DFT results

wurtzite GaN in P63mc, As on N's site next to a vacancy of Ga, in its lowest form at each charge by DD-r2SCAN (remark: not checked against measurements) => lowest eigenvalue of the elastic dipole tensor in charge state -3, with the Fermi level at the VBM (positive for lattice expansion) 13.1 eV, intermediate principal component of the defect elastic dipole in charge state -3, Fermi energy at the valence-band maximum, positive for a defect that expands the host 16.7 eV, maximum principal elastic dipole, charge -3, E_F − E_VBM = 0 (positive for expansion) 25.3 eV
baddeleyite-type HfO2, F_O-V_O pair, most stable configuration of each charge state by DFT-r2SCAN (remark: not checked against measurements) => lowest eigenvalue of the elastic dipole tensor in charge state +1, with the Fermi level at the VBM (positive for lattice expansion) -4.9 eV, intermediate principal component of the defect elastic dipole in charge state +1, Fermi energy at the valence-band maximum, positive for a defect that expands the host -0.7 eV, maximum principal elastic dipole, charge +1, E_F − E_VBM = 0 (positive for expansion) 1.6 eV
wurtzite AlN in P63mc, Ge on Al's site next to a vacancy of Al, in its lowest form at each charge by DFT-r2SCAN (remark: not checked against measurements) => lowest eigenvalue of the elastic dipole tensor in charge state -1, with the Fermi level at the VBM (positive for lattice expansion) -4.7 eV, intermediate principal component of the defect elastic dipole in charge state -1, Fermi energy at the valence-band maximum, positive for a defect that expands the host 10.5 eV, maximum principal elastic dipole, charge -1, E_F − E_VBM = 0 (positive for expansion) 10.9 eV
periclase (MgO), Li_Mg, most stable configuration of each charge state by DD-r2SCAN (remark: the supercell may bias an open shell's anisotropy; not checked against measurements) => lowest eigenvalue of the elastic dipole tensor in charge state +1, with the Fermi level at the VBM (positive for lattice expansion) 1.3 eV, intermediate principal component of the defect elastic dipole in charge state +1, Fermi energy at the valence-band maximum, positive for a defect that expands the host 3.8 eV, maximum principal elastic dipole, charge +1, E_F − E_VBM = 0 (positive for expansion) 4.0 eV
c-In2O3, As_i, at the energy minimum of the migration path by DFT-PBEsol (remark: a rival form or path lies close; not checked against measurements) => lowest eigenvalue of the elastic dipole tensor in charge state +3, with the Fermi level at the VBM (positive for lattice expansion) 16.1 eV, intermediate principal component of the defect elastic dipole in charge state +3, Fermi energy at the valence-band maximum, positive for a defect that expands the host 16.1 eV, maximum principal elastic dipole, charge +3, E_F − E_VBM = 0 (positive for expansion) 26.3 eV
β-Ga2O3, O_i, most stable configuration of each charge state by DFT-r2SCAN (remark: not checked against measurements) => lowest principal elastic dipole moment at charge 0 (positive sign: defect expands the lattice) 5.2 eV, intermediate eigenvalue of the elastic dipole tensor in charge state 0 (positive for lattice expansion) 10.2 eV, P_1 in the 0 charge state (elastic dipole principal values ordered P_1 ≥ P_2 ≥ P_3, positive for dilatation of the crystal) 16.0 eV
fcc Ir in Fm-3m, Pd_Ir-V_Ir pair, at the energy minimum of the migration path by RPBE (remark: the same calculation in PBEsol missed its lab check) => lowest principal value of the force dipole tensor (positive when it dilates the crystal) -9.8 eV, intermediate principal elastic dipole component (sign convention: positive = expansive) -9.6 eV, highest principal component of the elastic dipole tensor, P_max (positive for expansion of the host) -9.0 eV
beta-Si3N4 in P63/m, interstitial H, in its lowest form at each charge by DFT-r2SCAN (remark: not checked against measurements) => lowest eigenvalue of the elastic dipole tensor in charge state +1, with the Fermi level at the VBM (positive for lattice expansion) 1.5 eV, intermediate principal component of the defect elastic dipole in charge state +1, Fermi energy at the valence-band maximum, positive for a defect that expands the host 4.0 eV, maximum principal elastic dipole, charge +1, E_F − E_VBM = 0 (positive for expansion) 4.0 eV
alpha-quartz GeO2, V_O-H_i pair, most stable configuration of each charge state by DFT-r2SCAN (remark: not checked against measurements) => lowest eigenvalue of the elastic dipole tensor in charge state -1, with the Fermi level at the VBM (positive for lattice expansion) -7.7 eV, intermediate principal component of the defect elastic dipole in charge state -1, Fermi energy at the valence-band maximum, positive for a defect that expands the host -1.2 eV, maximum principal elastic dipole, charge -1, E_F − E_VBM = 0 (positive for expansion) 0.6 eV
MnP-type NiSi, Cd_Ni by DFT-r2SCAN (remark: not checked against measurements) => lowest principal value of the force dipole tensor (positive when it dilates the crystal) 12.1 eV, intermediate principal elastic dipole component (sign convention: positive = expansive) 16.4 eV, highest principal component of the elastic dipole tensor, P_max (positive for expansion of the host) 16.5 eV
zinc-blende InP in F-43m, O_P-O_P pair, most stable configuration of each charge state by DFT-HSE06 => lowest eigenvalue of the elastic dipole tensor in charge state +2, with the Fermi level at the VBM (positive for lattice expansion) -13.9 eV, intermediate principal component of the defect elastic dipole in charge state +2, Fermi energy at the valence-band maximum, positive for a defect that expands the host -9.0 eV, maximum principal elastic dipole, charge +2, E_F − E_VBM = 0 (positive for expansion) -2.3 eV
cubic diamond (C), As_C-Mg_C pair, most stable configuration of each charge state by DFT-r2SCAN => lowest eigenvalue of the elastic dipole tensor in charge state +1, with the Fermi level at the VBM (positive for lattice expansion) 16.7 eV, intermediate principal component of the defect elastic dipole in charge state +1, Fermi energy at the valence-band maximum, positive for a defect that expands the host 66.2 eV, maximum principal elastic dipole, charge +1, E_F − E_VBM = 0 (positive for expansion) 66.2 eV
3C-GaP, Si_Ga-V_P pair, most stable configuration of each charge state by DFT-r2SCAN (remark: the pair may not be bound; not checked against measurements) => lowest eigenvalue of the elastic dipole tensor in charge state +2, with the Fermi level at the VBM (positive for lattice expansion) 0.6 eV, intermediate principal component of the defect elastic dipole in charge state +2, Fermi energy at the valence-band maximum, positive for a defect that expands the host 0.6 eV, maximum principal elastic dipole, charge +2, E_F − E_VBM = 0 (positive for expansion) 1.5 eV
θ-Al2O3 in C2/m, As_i, at the energy minimum of the migration path by DFT-r2SCAN (remark: a rival form or path lies close; not checked against measurements) => lowest eigenvalue of the elastic dipole tensor in charge state -1, with the Fermi level at the VBM (positive for lattice expansion) 30.5 eV, intermediate principal component of the defect elastic dipole in charge state -1, Fermi energy at the valence-band maximum, positive for a defect that expands the host 32.6 eV, maximum principal elastic dipole, charge -1, E_F − E_VBM = 0 (positive for expansion) 44.6 eV
hexagonal La2O3, Al_La-V_O pair, most stable configuration of each charge state by DFT-HSE06 (remark: not checked against measurements) => lowest principal elastic dipole moment at charge 0 (positive sign: defect expands the lattice) -7.4 eV, intermediate eigenvalue of the elastic dipole tensor in charge state 0 (positive for lattice expansion) -6.5 eV, P_1 in the 0 charge state (elastic dipole principal values ordered P_1 ≥ P_2 ≥ P_3, positive for dilatation of the crystal) 3.4 eV
quartz (SiO2) in P3_221, Mg_Si-V_O pair, most stable configuration of each charge state by DFT-r2SCAN (remark: not checked against measurements) => lowest eigenvalue of the elastic dipole tensor in charge state -2, with the Fermi level at the VBM (positive for lattice expansion) -2.4 eV, intermediate principal component of the defect elastic dipole in charge state -2, Fermi energy at the valence-band maximum, positive for a defect that expands the host 4.0 eV, maximum principal elastic dipole, charge -2, E_F − E_VBM = 0 (positive for expansion) 6.2 eV
InGaZnO4 in P2/m, Zn on In's site, with its cations ordered, in its lowest form at each charge by HSEsol (remark: the supercell may bias an open shell's anisotropy; not checked against measurements) => lowest eigenvalue of the elastic dipole tensor in charge state +1, with the Fermi level at the VBM (positive for lattice expansion) -8.1 eV, intermediate principal component of the defect elastic dipole in charge state +1, Fermi energy at the valence-band maximum, positive for a defect that expands the host -4.1 eV, maximum principal elastic dipole, charge +1, E_F − E_VBM = 0 (positive for expansion) 0.2 eV
monoclinic ZrO2, Ge_Zr-V_O pair, most stable configuration of each charge state by DFT-HSE06 (remark: not checked against measurements) => lowest principal elastic dipole moment at charge 0 (positive sign: defect expands the lattice) 1.6 eV, intermediate eigenvalue of the elastic dipole tensor in charge state 0 (positive for lattice expansion) 5.1 eV, P_1 in the 0 charge state (elastic dipole principal values ordered P_1 ≥ P_2 ≥ P_3, positive for dilatation of the crystal) 6.4 eV
anatase TiO2, Mn_Ti, most stable configuration of each charge state by DFT-HSE06 (remark: the supercell may bias an open shell's anisotropy; not checked against measurements) => lowest eigenvalue of the elastic dipole tensor in charge state -1, with the Fermi level at the VBM (positive for lattice expansion) -0.7 eV, intermediate principal component of the defect elastic dipole in charge state -1, Fermi energy at the valence-band maximum, positive for a defect that expands the host 6.3 eV, maximum principal elastic dipole, charge -1, E_F − E_VBM = 0 (positive for expansion) 6.3 eV
Mo in Im-3m, Ga_Mo-V_Mo pair, at the energy minimum of the migration path by DFT-PBEsol (remark: this method missed its lab check) => lowest principal value of the force dipole tensor (positive when it dilates the crystal) -13.4 eV, intermediate principal elastic dipole component (sign convention: positive = expansive) -11.6 eV, highest principal component of the elastic dipole tensor, P_max (positive for expansion of the host) -11.6 eV
4H-SiC, C_Si-F_C pair, most stable configuration of each charge state by DD-r2SCAN (remark: not checked against measurements) => lowest principal elastic dipole moment at charge 0 (positive sign: defect expands the lattice) -23.8 eV, intermediate eigenvalue of the elastic dipole tensor in charge state 0 (positive for lattice expansion) 3.5 eV, P_1 in the 0 charge state (elastic dipole principal values ordered P_1 ≥ P_2 ≥ P_3, positive for dilatation of the crystal) 9.8 eV
C54-TiSi2, S_Si by RPBE (remark: not checked against measurements) => lowest principal value of the force dipole tensor (positive when it dilates the crystal) -2.7 eV, intermediate principal elastic dipole component (sign convention: positive = expansive) -0.1 eV, highest principal component of the elastic dipole tensor, P_max (positive for expansion of the host) 0.8 eV
HfSiO4 in I4_1/amd, V_Si, most stable configuration of each charge state by HSEsol (remark: a doubtful state; not checked against measurements) => lowest eigenvalue of the elastic dipole tensor in charge state -4, with the Fermi level at the VBM (positive for lattice expansion) 5.4 eV, intermediate principal component of the defect elastic dipole in charge state -4, Fermi energy at the valence-band maximum, positive for a defect that expands the host 6.4 eV, maximum principal elastic dipole, charge -4, E_F − E_VBM = 0 (positive for expansion) 20.2 eV
ordered Hf0.5Zr0.5O2 in Pc, V_O-V_O pair, ordered alloy, ground-state structure in each charge state by DD-r2SCAN (remark: the supercell may bias an open shell's anisotropy; not checked against measurements) => lowest eigenvalue of the elastic dipole tensor in charge state +1, with the Fermi level at the VBM (positive for lattice expansion) -8.0 eV, intermediate principal component of the defect elastic dipole in charge state +1, Fermi energy at the valence-band maximum, positive for a defect that expands the host -5.4 eV, maximum principal elastic dipole, charge +1, E_F − E_VBM = 0 (positive for expansion) 0.3 eV
CuAu-I ordered In0.5Ga0.5As, H_i-H_i pair, ordered alloy, ground-state structure in each charge state by DD-r2SCAN (remark: not checked against measurements) => lowest principal elastic dipole moment at charge 0 (positive sign: defect expands the lattice) 2.5 eV, intermediate eigenvalue of the elastic dipole tensor in charge state 0 (positive for lattice expansion) 2.5 eV, P_1 in the 0 charge state (elastic dipole principal values ordered P_1 ≥ P_2 ≥ P_3, positive for dilatation of the crystal) 2.8 eV
zinc-blende AlAs in F-43m, vacancy of Al next to a vacancy of As, in its lowest form at each charge by DFT-r2SCAN (remark: not checked against measurements) => lowest eigenvalue of the elastic dipole tensor in charge state -2, with the Fermi level at the VBM (positive for lattice expansion) -13.8 eV, intermediate principal component of the defect elastic dipole in charge state -2, Fermi energy at the valence-band maximum, positive for a defect that expands the host -13.8 eV, maximum principal elastic dipole, charge -2, E_F − E_VBM = 0 (positive for expansion) -8.7 eV
fcc Pt, Zr_Pt-V_Pt pair, at the energy minimum of the migration path by RPBE (remark: a rival form or path lies close; the same calculation in PBEsol missed its lab check) => lowest principal value of the force dipole tensor (positive when it dilates the crystal) -4.0 eV, intermediate principal elastic dipole component (sign convention: positive = expansive) -3.6 eV, highest principal component of the elastic dipole tensor, P_max (positive for expansion of the host) -3.6 eV
alpha-MoSi2 in I4/mmm, Zr on Mo's site by RPBE (remark: not checked against measurements) => lowest principal value of the force dipole tensor (positive when it dilates the crystal) 8.2 eV, intermediate principal elastic dipole component (sign convention: positive = expansive) 8.2 eV, highest principal component of the elastic dipole tensor, P_max (positive for expansion of the host) 16.0 eV
diamond-cubic Ge, V_Ge, most stable configuration of each charge state by DFT-r2SCAN (remark: the spin is unsure) => lowest eigenvalue of the elastic dipole tensor in charge state -2, with the Fermi level at the VBM (positive for lattice expansion) -10.3 eV, intermediate principal component of the defect elastic dipole in charge state -2, Fermi energy at the valence-band maximum, positive for a defect that expands the host -10.3 eV, maximum principal elastic dipole, charge -2, E_F − E_VBM = 0 (positive for expansion) -3.5 eV
rhombohedral LaAlO3 in R-3c, vacancy of O, in its lowest form at each charge by DFT-r2SCAN (remark: rough, as the host's stress is far from linear; not checked against measurements) => lowest principal elastic dipole moment at charge 0 (positive sign: defect expands the lattice) -4.7 eV, intermediate eigenvalue of the elastic dipole tensor in charge state 0 (positive for lattice expansion) -0.1 eV, P_1 in the 0 charge state (elastic dipole principal values ordered P_1 ≥ P_2 ≥ P_3, positive for dilatation of the crystal) 0.0 eV
hcp Ru, Ir_Ru by RPBE (remark: the same calculation in PBEsol missed its lab check) => lowest principal value of the force dipole tensor (positive when it dilates the crystal) 1.1 eV, intermediate principal elastic dipole component (sign convention: positive = expansive) 1.1 eV, highest principal component of the elastic dipole tensor, P_max (positive for expansion of the host) 1.4 eV
diamond cubic Si, Fe_Si, most stable configuration of each charge state by DFT-HSE06 (remark: the spin is unsure) => lowest principal elastic dipole moment at charge 0 (positive sign: defect expands the lattice) -4.2 eV, intermediate eigenvalue of the elastic dipole tensor in charge state 0 (positive for lattice expansion) 4.1 eV, P_1 in the 0 charge state (elastic dipole principal values ordered P_1 ≥ P_2 ≥ P_3, positive for dilatation of the crystal) 4.4 eV